Computed values

At the PBEsol level, GdYIr₃Ga (space group R3m, No. 160) shows a heat of formation of -0.8 eV per atom.

According to PET-OMAD-S (machine-learned potential), YScAs₂ (space group R3̄m, No. 166) has a heat of formation of -1.5 eV per atom.